compound, space group, system, method, remark, result
O1-NiO2, P-3m1, "biaxially strained by +1.5% in the (0001) plane, cell otherwise fixed", DFT-LDA, -, strain energy 6.119 meV per atom; mean in-plane normal stress in the tension-positive convention 7.111 GPa
cubic perovskite BaMoO3, Pm-3m, (110) in-plane biaxial strain of +2%, MACE-MPA-0 (machine-learned potential), -, strain energy 7.480 meV per atom; mean in-plane normal stress in the tension-positive convention 4.181 GPa
LuBa2Cu3O6, P4/mmm, "-2.4% biaxial strain in the (001) plane, other dimensions held", PET-MAD-S 1.6 (machine-learned potential), -, strain energy 19.00 meV per atom; mean in-plane normal stress in the tension-positive convention -9.261 GPa
rhombohedral InScGaAlO6, R3, "[0001] axis strained by +1.5%, remaining dimensions unchanged", MACE-MPA-0 (machine-learned potential), -, strain energy 2.241 meV per atom; uniaxial stress (tension positive) 4.407 GPa
hexagonal ZnS, P63mc, under uniaxial strain of +1.5% in the [0001] direction, Stillinger-Weber (force field), -, strain energy 0.854 meV per atom; uniaxial stress (tension positive) 0.930 GPa
Sr3ZrHf2O9, P4/mmm, -1.5% biaxial strain in the (001) plane, PET-MAD-S 1.6 (machine-learned potential), -, strain energy 8.209 meV per atom; mean in-plane normal stress in the tension-positive convention -6.422 GPa
SiO2, P6222, "+4.5% uniaxial strain along [1-100], other dimensions held", non-SCC DFTB (tight binding), -, strain energy 17.02 meV per atom; uniaxial stress (tension positive) 9.312 GPa
tetragonal TlGaBi2, P4/mmm, (001) in-plane biaxial strain of -1%, PET-OMAD-S (machine-learned potential), -, strain energy 0.650 meV per atom; mean in-plane normal stress in the tension-positive convention -0.371 GPa
trigonal Hf2NbMoN4, P3m1, "biaxially strained by +1.6% in the (0001) plane, cell otherwise fixed", PET-OMat-S (machine-learned potential), -, strain energy 9.469 meV per atom; mean in-plane normal stress in the tension-positive convention 8.122 GPa
rhombohedral Cs2Al2SO3, R-3m, (0001) in-plane biaxial strain of -0.75%, MACE-MPA-0 (machine-learned potential), -, strain energy 1.273 meV per atom; mean in-plane normal stress in the tension-positive convention -1.312 GPa
monoclinic ordered Ga0.25Al0.75N, Pm, "[100] axis strained by +3.6%, remaining dimensions unchanged", PET-OMAD-S (machine-learned potential), -, strain energy 14.89 meV per atom; uniaxial stress (tension positive) 12.19 GPa
willemite-II Si3N4, -, under uniaxial strain of +1.2% in the [111] direction, GFN1-xTB (tight binding), -, strain energy 1.509 meV per atom; uniaxial stress (tension positive) 3.860 GPa
Ge2Y2Te5, P-3m1, +3% biaxial strain in the (0001) plane, rev-vdW-DF2, -, strain energy 11.89 meV per atom; mean in-plane normal stress in the tension-positive convention 2.014 GPa
monoclinic ordered Zr0.5Ti0.5Nb2N3, C2, "biaxially strained by +1.6% in the (001) plane, cell otherwise fixed", PET-OMAD-S (machine-learned potential), -, strain energy 9.878 meV per atom; mean in-plane normal stress in the tension-positive convention 9.012 GPa
Cu2O, Pn-3m, +3% uniaxial strain along [111], DFT (PBE), -, strain energy -0.117 meV per atom; uniaxial stress (tension positive) -0.011 GPa
monoclinic ordered InP0.5As0.5, Cm, (001) in-plane biaxial strain of +1.6%, GFN1-xTB (tight binding), -, strain energy 4.178 meV per atom; mean in-plane normal stress in the tension-positive convention 1.535 GPa
monoclinic Mg2TiSn3O10, Cm, (001) in-plane biaxial strain of +1.5%, MACE-MPA-0 (machine-learned potential), -, strain energy 5.273 meV per atom; mean in-plane normal stress in the tension-positive convention 4.210 GPa
cubic HfNiGe, F-43m, (001) in-plane biaxial strain of -1%, DFT (PBE), -, strain energy 3.029 meV per atom; mean in-plane normal stress in the tension-positive convention -2.811 GPa
tetragonal BaYAgCuO5, P4mm, (001) in-plane biaxial strain of -0.5%, PET-OMat-S (machine-learned potential), -, strain energy 0.533 meV per atom; mean in-plane normal stress in the tension-positive convention -1.184 GPa
hexagonal YRu3Si2, P6/mmm, "biaxially strained by +3% in the (10-10) plane, cell otherwise fixed", PET-MAD-S 1.6 (machine-learned potential), -, strain energy 38.29 meV per atom; mean in-plane normal stress in the tension-positive convention 12.25 GPa
tetragonal Zr3Ga2, P4/mbm, (001) in-plane biaxial strain of -1.5%, PET-OMAD-S (machine-learned potential), -, strain energy 4.153 meV per atom; mean in-plane normal stress in the tension-positive convention -2.246 GPa
trigonal Hg6SSe2Te3, P3m1, [0001]–[1-100] shear strain: +5.4%, PET-OMat-S (machine-learned potential), -, strain energy 3.527 meV per atom; shearing stress (τ) 0.618 GPa
rhombohedral CdCuO2, R3m, under uniaxial strain of -0.5% in the [0001] direction, WC, doubtful, strain energy 0.153 meV per atom; uniaxial stress (tension positive) -0.488 GPa
trigonal CoAgCu, P3m1, [11-20]–[0001] shear strain: +1.5%, EAM (force field), -, strain energy 0.325 meV per atom; shearing stress (τ) 0.507 GPa